Simulation summary

At the HSE06 hybrid DFT level, AuVO3 [R-3] shows a formation energy of -1.41 eV per atom.